Computed values

1. GeHfO4 (P21): r²SCAN (remark: doubtful: it includes the strain energy of another functional's geometry) heat of formation -2.64 eV per atom